Calculated properties

formula  space group  case  theory  remark  substitution energy [eV]
Rb2Li2ThO4  C2/m, monoclinic  N_O (4-fold site), 1 in 16  SOGGA  doubtful: it includes the strain energy of another functional's geometry  5.31
Ga6P3As2Sb  Cm, monoclinic  S_As (site 2 of 2), 1 in 6  DFT-HSE06  doubtful  0.74
D022 TaAl3  I4/mmm, tetragonal  Ni_Ta, 1 in 9  DFT-r2SCAN  -  1.20
Zr3Mo3N4  R32, rhombohedral  Ta_Zr, 1 in 12  OFR2  doubtful: it includes the strain energy of another functional's geometry  1.07
rock-salt InAs  -  Sc_In, 1 in 16  DFT-PBEsol  doubtful  -1.90
Pd6S  P-31c  Pt substituting for Pd, 1 in 36  DFT-r2SCAN  -  0.15
Ni6CuIn5  P-6m2, hexagonal  Cd_In (site 2 of 4), 1 in 15  DFT-r2SCAN  -  0.49
TiO2-II  -  P_Ti, 1 in 16  PET-OMat-S (machine-learned potential)  -  4.31
ScZr3Zn8  P3m1, trigonal  Ta_Zr (next to 12 Zn and 4 Zr), 1 in 9  DFT (LDA)  doubtful: it includes the strain energy of another functional's geometry  0.71
Ga5Al3As6Sb2  Pm, monoclinic  Te_Sb (next to 1 Al and 3 Ga), 1 in 4  r2SCAN+D3(BJ)-ATM  -  0.54
V2PtSi2  P4/mbm, tetragonal  Mo_V, 1 in 12  PET-OMat-S (machine-learned potential)  -  0.45
Ti3Al  Pm-3n  Hg substituting for Al, 1 in 8  PET-OMAD-S (machine-learned potential)  -  0.02